compound & space group & system & theory & result \\
\hline
NiCuAl(100) slab & Imm2, #44 & slab thickness = 4.1 Å & PBE & mean nearest-neighbor separation 2.485 angstrom; film thickness (nucleus to nucleus) 2.774 angstrom; shortest nearest-neighbor distance 2.447 angstrom \\
ordered Ga0.4Al0.6Sb(100) slab & C2, #5 & slab thickness = 14.5 Å & PBEsol & mean nearest-neighbor separation 2.666 angstrom; film thickness (nucleus to nucleus) 13.36 angstrom; shortest nearest-neighbor distance 2.623 angstrom \\
HfTe2 & P-3m1, #164 & sheet, 5-layer & PBE+D3(BJ) & mean nearest-neighbor separation 2.872 angstrom; vertical distance between the top and bottom atoms 30.00 angstrom; average layer spacing d_avg 6.598 angstrom \\
TaMoN2(10-10) slab & P-3m1, #164 & slab thickness = 7.4 Å & PBEsol & mean nearest-neighbor separation 2.121 angstrom; film thickness (nucleus to nucleus) 6.217 angstrom; shortest nearest-neighbor distance 2.089 angstrom \\
CdCuGe(010) slab & Ima2, #46 & slab thickness = 12.7 Å & PBEsol & mean nearest-neighbor separation 2.607 angstrom; film thickness (nucleus to nucleus) 11.66 angstrom; shortest nearest-neighbor distance 2.486 angstrom \\
PbGeSi6C6Sn2 & Pm, #6 & sheet, 1L & rVV10 & mean nearest-neighbor separation 2.026 angstrom; vertical distance between the top and bottom atoms 11.40 angstrom; lattice constant a 3.250 angstrom; b 5.394 angstrom \\
Ca2N & R-3m & (11-20) surface, 7.1 Å film & r2SCAN & mean nearest-neighbor separation 2.239 angstrom; film thickness (nucleus to nucleus) 5.405 angstrom; shortest nearest-neighbor distance 2.190 angstrom \\
TaNbCN & R3m & (11-20) surface, 4.7 Å film & PBEsol & mean nearest-neighbor separation 2.129 angstrom; film thickness (nucleus to nucleus) 3.175 angstrom; shortest nearest-neighbor distance 2.065 angstrom \\
CdAs(010) slab & Pbca, #61 & slab thickness = 7.8 Å & PBEsol & mean nearest-neighbor separation 2.550 angstrom; film thickness (nucleus to nucleus) 5.487 angstrom; shortest nearest-neighbor distance 2.476 angstrom \\
ordered InP0.5Sb0.5(11-20) slab & P3m1, #156 & slab thickness = 8.7 Å & PBEsol & mean nearest-neighbor separation 2.590 angstrom; film thickness (nucleus to nucleus) 7.632 angstrom; shortest nearest-neighbor distance 2.499 angstrom \\
rutile IrO2(110) slab & - & slab thickness = 6.3 Å & PBEsol & mean nearest-neighbor separation 1.950 angstrom; film thickness (nucleus to nucleus) 5.644 angstrom; shortest nearest-neighbor distance 1.928 angstrom \\
Nb5CN4(110) slab & I4/m, #87 & slab thickness = 19.7 Å & PBEsol & mean nearest-neighbor separation 2.124 angstrom; film thickness (nucleus to nucleus) 18.70 angstrom; shortest nearest-neighbor distance 1.996 angstrom \\